First-principles data

According to r2SCAN+U shifted to the HSE06 gap, NiMoO4 [P21/c] has a RI (long-wavelength limit) of 2.12, an electronic dielectric constant of 4.48, a real part of the complex refractive index at 589 nm of 2.18, a zero-frequency electronic birefringence Δn(0) of 0.051, a birefringence (λ = 589 nm) of 0.056 and an Abbe number (ν_d) of 24.
At the r2SCAN+rVV10 level, Fr3Sb2Br9 [P-3m1] shows a V_zz(Sb) of -4.12 ×10²¹ V/m², a Sb-site field-gradient asymmetry parameter of 0.00, a Sb quadrupolar coupling constant C_Q (absolute value) of 54.0 MHz and a highest-frequency Sb NQR line of 16.2 MHz.
According to r²SCAN, Rh2Se3 [Pbcn] has a bulk/shear modulus ratio of 1.99, a longitudinal sound velocity of 5.28 km/s, a sound velocity v_T (shear mode) of 2.89 km/s, an average sound velocity of 3.23 km/s, a Debye temp. of 364 K and a κ_L,min of 0.89 W/m-K.
At the r²SCAN level, GaGeY2 [Amm2, orthorhombic] shows a resistivity–mean free path product along the worst axis of 151 ×10⁻¹⁶ Ω m².
At the r2SCAN+rVV10 level, AlTe2Y [Pm, monoclinic] shows a C46 of 2.0 GPa.
At the r2SCAN+rVV10 level, RbLi2ScBr6 [R-3] shows a compression modulus of 15 GPa.
According to r2SCAN+rVV10, CsLa2CuTeSe3 [Cmcm] has a barycentre of the filled part of the Cu 3d band referenced to the valence band edge E_v of -1.45 eV, a 5s orbital population per Te atom (occupied states) of 1.7, a barycentre of the filled part of the Te 5s band referenced to the valence band edge E_v of -10.15 eV, a 5p orbital population per Te atom (occupied states) of 4.7, a barycentre of the filled part of the Te 5p band referenced to the valence band edge E_v of -1.68 eV and a 4p orbital population per Se atom (occupied states) of 4.8.
According to r2SCAN+rVV10, Rb2HgSnBr6 [R-3] has a volume per atom of 34.8 Å3/atom.